First-principles data

XeF2 adsorbed on α-cristobalite SiO2(101) with 4.9 Si-CH3 per nm² (coverage 0.61 per nm², intact) was studied in r2SCAN+rVV10 (remark: at best metastable, as a reacted form is lower in r2SCAN+rVV10), where its q_ads (Bader, net) equals -0.01 e and its ΔE_vac on adsorption equals 0.05 eV. Within DFT (PBEsol), the band of the antisymmetric deformation of CH3 bonded to N (the lower in wavenumber of 2 such; 3 modes per cell) at the reacting site after the step Ge-H* + Hf(NEtMe)4 → Ge-Hf(NEtMe)3* + HNEtMe on Ge(100)-(2×1), with one H on each dimer atom (1.3 nm² cell) (remark: the product may have lower forms) is found to have an intensity-weighted ⟨ν̃_harm⟩ of 1345 cm⁻¹. Within PBE0-D3(BJ)/SMD//B3LYP-D4, HF-induced Si-Br cleavage in SiH(SiH3)2-Br (halogen-etched Si cluster model, aqueous) (adduct-free direct pathway, 1 M etchant, 3 added explicit waters) (remark: this method missed its lab check; the change with temperature is unreliable; rough, as its top isn't a saddle) is found to have a common logarithm of the transition-state theory (TST) rate per bond per second in 1 molar etchant at 80 °C of 6.8. A C atom (in C6H18N3Ti; bonded to 3 H and N; one of 6 alike) of the adsorbed product of the step O-H* + Ti(NMe2)4 → O-Ti(NMe2)3* + HNMe2 on hydroxyl-covered anatase TiO2(001) with a terminal OH density of 4.7 × 10¹⁴ cm⁻² (coverage 0.78 × 10¹⁴ cm⁻²) was studied in HSE06 ΔSCF on r2SCAN+rVV10 geometries (remark: not checked against measurements; the real surface's full reconstruction is left out; the product may have lower forms), where its C 1s core-level shift with respect to C bound to 3 H and N in gaseous Ti(NMe2)4 equals -0.24 eV. A freestanding 0.46 nm thick membrane with (111) surface orientation, made of molybdenum (Mo) (space group No. 229) (5-layer slab) was studied in RPBE on rescaled r2SCAN geometries, where its electronic density of states at the Fermi energy, N(EF) equals 0.781 states/(eV atom). Within DFT (PBEsol), the tetragonal P42/nmc phase of ZrO2 with 3.12% of the O sublattice left vacant without charge compensation (pseudomorphic to the polar phase's (001) plane biaxially strained by 0%, adopting its own minimum-energy orientation, Zr32O62 cell) (remark: the same calculation in r2SCAN+rVV10 missed its lab check) is found to have an average low-frequency dielectric constant at constant strain of 57.5, a static ε^S33 in the film frame, with the fourfold axis in the film plane of 76.8, a lowest principal static κ at fixed strain of 19.5, an intermediate principal clamped static permittivity ε^S of 74.6 and a maximum principal static dielectric constant, strain-clamped of 78.3. Within HSE06 on r2SCAN geometries, an In atom (bonded to 5 O; 3.92 Å from the defect) at interstitial H (charge -1; as H on metal; nearest metals Zn at 1.6 Å, Zn at 1.8 Å, In at 2.6 Å, In at 2.8 Å and Zn at 3.2 Å) in amorphous indium-zinc oxide (1:1 In:Zn) (remark: such values missed their lab check, which had only other elements; a learned potential made the glass; usually not the lowest form at this charge; includes a lasting rearrangement of the glass) is found to have a ¹¹⁵In quadrupolar coupling constant C_Q of -233 MHz. A Ga atom (bonded to 4 O at 1.82 to 1.90 Å) in non-crystalline In–Ga–Zn oxide with [In]:[Ga]:[Zn] = 1:1:4 (quenched structure 1, no defects) was studied in r2SCAN with semicore states (remark: such values missed their lab check; a learned potential made the glass), where its ⁷¹Ga quadrupole coupling C_Q (eQV_zz/h) equals 8.2 MHz.